DFT results

We ran LAK on r2SCAN geometries on an O atom (bonded to 1 Ga and 2 Zn; 3.47 Å from the defect) at interstitial H (charge -1; as a hydroxyl; nearest metals Ga at 2.5 Å, Ga at 2.8 Å, Ga at 2.8 Å, Ga at 2.8 Å and Zn at 3.2 Å) in amorphous Ga-Zn-O with Ga:Zn = 5:1 (remark: such values missed their lab check; a learned potential made the glass; metals trap two of the electrons) and found that its quadrupole coupling C_Q of ¹⁷O is 4.59 MHz.

When a Zn atom (bonded to 4 O; 2.67 Å from the defect) at interstitial H (charge +1; as a hydroxyl; nearest metals In at 2.3 Å, In at 2.5 Å, In at 2.6 Å, Zn at 2.7 Å and In at 2.8 Å) in In-Ga-Zn oxide (amorphous, 3:2:1 metal atomic ratio) is calculated with LAK on r2SCAN geometries (remark: such values missed their lab check; a learned potential made the glass), the quadrupole coupling C_Q of ⁶⁷Zn is -19.6 MHz.

We ran PBEsol on r2SCAN geometries on interstitial Co in amorphous Si4O5N2 (net charge 0, mean of the cells) (remark: not checked against measurements; a learned potential made the glass; charge or spin leaves the guest in some cells; an electronic state is unsure; a lower path may be missing) and found that its barrier to migrate 10 Å from its lowest site is 2.56 eV.

When an interstitial Ir atom in 4H-SiC (P6_3mc) (4H polytype, charge +2, spin 1/2, about Cs symmetry, nucleus: Si with 4 C at 1.85 to 1.94 Å, 2.68 Å from the atom with the most spin) is calculated with PBEsol on HSE06 geometries (remark: this charge is never the stable one; sensitive to the k-mesh; the isotropic part lacks core polarization), the isotropic ²⁹Si hyperfine coupling a is -31.9 MHz and the axial ²⁹Si hyperfine coupling b (A∥ = a + 2b) is -1.43 MHz.

When an ordered monolayer of the phosphonic acid C8H19O3P (R-PO(OH)2 → RPO3H* + ½ H2, R = octyl) on bare Re(0001) surface is calculated with rev-vdW-DF2 (remark: this kind of calculation missed its lab check), the packing density with the lowest energy per molecule (out of 3.81, 4.36 and 5.08) is 5.08 molecules/nm².

When Pbcn HfO2 (010) (chemical potential of water -1.0 eV, referenced to the energy of a free H2O molecule at 0 K, lowest-energy termination identified) is calculated with r2SCAN+rVV10 (remark: not checked against measurements), the water coverage is 7.8 H2O per nm².

We ran rev-vdW-DF2 on the band of the rock of CH3 bonded to Al and Ru (the lower in wavenumber of 2 such; one mode per cell) at the reacting site after the step AlMe3 → AlMe2* + Me* on clean Ru(0001) surface (in-plane cell area of 1.0 nm²) (remark: such values missed their lab check in r2SCAN+rVV10; the product may have lower forms) and found that its harmonic wavenumber is 506 cm-1.

We ran B3LYP-D4/C-PCM on the aqueous cleavage of the Si-Si bond of Si(OH)3-SiH2PH2 (a cluster model of phosphorus-doped silicon) by water (associative reaction in pure water with 3 more waters included explicitly) (remark: this method missed its lab check) and found that its Gibbs energy rise at 25 °C (between the two points that set ωB97M-V's barrier) is 104.6 kJ/mol.

We ran r2SCAN with semicore states on an O atom (bonded to 3 In and 1 Zn at 1.96 to 2.18 Å) in amorphous In-Ga-Zn oxide (In:Ga:Zn = 3:1:1) (defect-free, quenched sample 6) (remark: such values missed their lab check; a learned potential made the glass) and found that its quadrupole coupling C_Q of ¹⁷O is 1.78 MHz.

When an O atom (bonded to 2 In and 1 Ga; to 2 In and 2 Ga without the defect; 3.40 Å from the defect) at interstitial H (charge -1; as a hydroxyl; nearest metals In at 2.8 Å, In at 2.9 Å, Ga at 2.9 Å, In at 3.0 Å and In at 3.1 Å) in amorphous In-Ga-O with In:Ga = 2:1 is calculated with HSE06 on r2SCAN geometries (remark: such values missed their lab check; a learned potential made the glass; metals trap two of the electrons, and in HSE06 such forms are almost never as stable as charge +1; includes a lasting rearrangement of the glass; the sign means little, as η is near 1), the quadrupole coupling C_Q of ¹⁷O is -4.85 MHz.

We ran optB86b-vdW on r2SCAN geometries on Ru diffusing by the vacancy mechanism in orthorhombic Ni2Si (Pnma) (at a Ni lattice site with a paired Ni vacancy, cell axes ordered b < a < c) (remark: not checked against measurements) and found that its solute-vacancy binding energy (positive if they attract) is 0.11 eV.

We ran DFT-r2SCAN on an O atom (bonded to 3 Ga; 3.03 Å from the defect) at interstitial H (charge -1; as H on metal; nearest metals Zn at 1.7 Å, Zn at 1.8 Å, Ga at 3.0 Å, Ga at 3.1 Å and Ga at 3.1 Å) in amorphous Ga-Zn-O with Ga:Zn = 1:1 (remark: not checked against measurements; a learned potential made the glass; usually not the lowest form at this charge; without the cell's charged background, about 0.2 eV higher per unit of positive charge; with the core hole its sign may differ) and found that its initial-state O 1s binding-energy shift (relative to its element's mean in the defect-free film) is 0.45 eV and its initial-state O 1s binding-energy shift (relative to the same atom without the defect) is -0.05 eV.